With RPBE//rev-vdW-DF2, we obtain for the reaction Ru(PF3)* → Ru* + PF3* on Ru(0001) precovered with 5.9 CO per nm² (1.02 nm² cell) an activation barrier relative to the adsorbed reactant of 0.69 eV and a reverse reaction barrier with respect to separately adsorbed products of 0.70 eV. Calculations on polar orthorhombic (Pca21) Hf0.5Zr0.5O2 ((101) film at +3% biaxial strain, one quasi-random Hf16Zr16O64 cell, single domain, axis 1 the long one and 3 along the polarization as counted from fluorite) with r²SCAN+rVV10 (remark: not checked against measurements) yield a C11 of 239 GPa, a C22 of 372 GPa, a C33 of 366 GPa, a C23 of 98 GPa, a C13 of 52 GPa and a C12 of 56 GPa.